First-principles data

compound & system & theory & remark & result \\
\hline
amorphous In-Ga-Zn-O (In:Ga:Zn = 3:1:1) & O atom (bonded to 3 In and 1 Zn; 3.79 Å from the defect) at interstitial H (charge +1; as a hydroxyl; nearest metals In at 2.4 Å, In at 2.5 Å, In at 2.6 Å, Ga at 3.1 Å and In at 3.1 Å) & r2SCAN meta-GGA & such values missed their lab check; a learned potential made the glass & ¹⁷O quadrupole coupling constant (C_Q) 1.96 MHz; EFG tensor asymmetry 0.11 \\
amorphous In-Ga-Zn oxide (In:Ga:Zn = 1:1:2) & O atom (bonded to 2 Ga and 1 Zn at 1.84 to 1.96 Å), defect-free, quenched sample 4 & HSE06 on r²SCAN geometries & such values missed their lab check; a learned potential made the glass & ¹⁷O quadrupole coupling constant (C_Q) 5.71 MHz \\
underdense amorphous InGaZnO$_{4}$ of density 4.75 g/cm³ & O atom (bonded to 1 In and 2 Ga at 1.81 to 2.13 Å), non-defective cell, melt-quench realization 7 & HSE06 on r²SCAN geometries & such values missed their lab check; a learned potential made the glass & ¹⁷O quadrupole coupling constant (C_Q) 4.96 MHz \\
amorphous In-Zn oxide (In:Zn = 2:1) & O atom (bonded to 3 In and 1 Zn; 3.87 Å from the defect) at interstitial H (charge -1; as H on metal; nearest metals Zn at 1.7 Å, In at 2.0 Å, Zn at 2.7 Å, In at 2.8 Å and In at 3.2 Å) & r2SCAN meta-GGA & such values missed their lab check; a learned potential made the glass; usually not the lowest form at this charge & ¹⁷O quadrupole coupling constant (C_Q) 2.09 MHz; EFG tensor asymmetry 0.66 \\
amorphous In-Ga-Zn oxide (In:Ga:Zn = 2:1:1) & O atom (bonded to 4 In at 2.13 to 2.29 Å), defect-free, quenched sample 3 & LAK on r²SCAN geometries & such values missed their lab check; a learned potential made the glass & ¹⁷O quadrupole coupling constant (C_Q) -1.93 MHz \\
amorphous In-Ga-Zn-O (In:Ga:Zn = 5:1:3) & O atom (bonded to 3 In and 1 Zn; 2.62 Å from the defect) at an O vacancy (charge 0; the missing O was bonded to 2 In, 1 Ga and 1 Zn; nearest metals Ga at 1.7 Å, Zn at 1.7 Å, In at 2.5 Å, In at 3.0 Å and Ga at 3.5 Å) & HSE06 on r²SCAN geometries & such values missed their lab check; a learned potential made the glass; the sign means little, as η is near 1 & ¹⁷O quadrupole coupling constant (C_Q) -2.30 MHz \\
amorphous In-Ga-Zn oxide (In:Ga:Zn = 5:1:6) & O atom (bonded to 1 Ga and 2 Zn; 1.63 Å from the defect) at interstitial H (charge -1; as a hydroxyl; nearest metals Zn at 2.3 Å, Zn at 2.3 Å, Zn at 2.5 Å, In at 2.6 Å and Ga at 2.7 Å) & LAK on r²SCAN geometries & such values missed their lab check; a learned potential made the glass; it may ionize in a larger cell; metals trap two of the electrons, and in HSE06 such forms are almost never as stable as charge +1; includes a lasting rearrangement of the glass & ¹⁷O quadrupole coupling constant (C_Q) 2.60 MHz \\
amorphous In-Ga-Zn-O (In:Ga:Zn = 1:3:2) & O atom (bonded to 2 Ga and 1 Zn; 3.87 Å from the defect) at interstitial H (charge +1; as a hydroxyl; nearest metals Zn at 2.2 Å, Zn at 2.4 Å, Ga at 2.4 Å, Zn at 2.5 Å and Zn at 2.5 Å) & LAK on r²SCAN geometries & such values missed their lab check; a learned potential made the glass & ¹⁷O quadrupole coupling constant (C_Q) 3.70 MHz \\
gallium zinc oxide (amorphous, 1 Ga per 5 Zn) & O atom (bonded to 1 Ga and 3 Zn; 3.58 Å from the defect) at an O vacancy (charge 0; the missing O was bonded to 1 Ga and 2 Zn; nearest metals Ga at 1.6 Å, Zn at 1.6 Å, Zn at 1.7 Å, Zn at 3.2 Å and Ga at 3.3 Å) & HSE06 on r²SCAN geometries & such values missed their lab check; a learned potential made the glass & ¹⁷O quadrupole coupling constant (C_Q) 4.14 MHz \\
amorphous In-Ga-Zn-O (In:Ga:Zn = 3:1:2) & O atom (bonded to 2 In and 1 Ga; 2.97 Å from the defect) at an O vacancy holding one H (charge +1; as H on metal; the missing O was bonded to 2 In and 1 Ga; nearest metals In at 2.0 Å, In at 2.4 Å, Ga at 2.4 Å, Ga at 3.2 Å and Zn at 3.5 Å) & LAK on r²SCAN geometries & such values missed their lab check; a learned potential made the glass & ¹⁷O quadrupole coupling constant (C_Q) 5.85 MHz \\
gallium zinc oxide (amorphous, 5 Ga per 1 Zn) & O atom (bonded to 3 Ga and 1 Zn; 2.57 Å from the defect) at an O vacancy (charge 0; the missing O was bonded to 3 Ga; nearest metals Ga at 1.4 Å, Ga at 1.5 Å, Ga at 2.1 Å, Ga at 3.2 Å and Ga at 3.3 Å) & LAK on r²SCAN geometries & such values missed their lab check; a learned potential made the glass & ¹⁷O quadrupole coupling constant (C_Q) 1.30 MHz \\
indium gallium oxide (amorphous, 1 In per 2 Ga) & O atom (bonded to 1 In and 3 Ga; 3.04 Å from the defect) at an O vacancy (charge 0; the missing O was bonded to 1 In and 3 Ga; nearest metals In at 1.8 Å, Ga at 1.9 Å, Ga at 2.3 Å, Ga at 2.3 Å and Ga at 3.2 Å) & HSE06 on r²SCAN geometries & such values missed their lab check; a learned potential made the glass & ¹⁷O quadrupole coupling constant (C_Q) -1.34 MHz \\